Computed values

- PdSn4(110) slab [Ccce], slab thickness = 8.4 Å: DFT-r2SCAN density of states within about 0.2 eV of the Fermi level 0.390 states/eV per atom
- Ta3MoCo2(110) slab [Fmm2], slab thickness = 6.4 Å: DFT-PBEsol density of states within about 0.2 eV of the Fermi level 1.164 states/eV per atom
- IrV, (110)-oriented film, thickness t ≈ 8 Å: DFT (LDA) density of states within about 0.2 eV of the Fermi level 1.324 states/eV per atom
- rutile tungsten dioxide(110) slab [P42/mnm], slab thickness = 7.0 Å: DFT-PBEsol density of states within about 0.2 eV of the Fermi level 0.416 states/eV per atom
- TiMo2 [Fmmm]: DFT-PBEsol density of states within about 0.2 eV of the Fermi level 1.035 states/eV per atom, mean Fermi velocity 4.672 10⁵ m/s
- MnFe [P4/mmm]: DFT-PBEsol (remark: doubtful) density of states within about 0.2 eV of the Fermi level 1.503 states/eV per atom, mean Fermi velocity 3.208 10⁵ m/s
- CoPdNi(110) slab [I4mm], slab thickness = 5.5 Å: DFT-PBEsol density of states within about 0.2 eV of the Fermi level 1.381 states/eV per atom, spin polarisation near the Fermi level -77.61 %, largest spin moment on one atom 1.977 μB
- diiron boride (Fe2B) [I4/mcm], (101)-oriented surface, slab thickness = 6.3 Å: DFT (LDA) density of states within about 0.2 eV of the Fermi level 1.036 states/eV per atom, spin polarisation near the Fermi level -12.52 %, largest spin moment on one atom 2.229 μB
- hexagonal nickel(II) selenide: DFT-r2SCAN density of states within about 0.2 eV of the Fermi level 0.613 states/eV per atom, mean Fermi velocity 4.333 10⁵ m/s
- 1T-platinum diselenide [P-3m1], isolated sheet, 3-layer stack: PBE+D3(BJ) (remark: doubtful) density of states within about 0.2 eV of the Fermi level 0.161 states/eV per atom
- gold (Au), (111)-oriented film, around 9 angstroms thick, outermost gold swapped out for iron: DFT-PBEsol (remark: doubtful) density of states within about 0.2 eV of the Fermi level 0.707 states/eV per atom
- PtCu3(100) slab [P2/m], slab thickness = 8.4 Å: DFT (LDA) density of states within about 0.2 eV of the Fermi level 0.495 states/eV per atom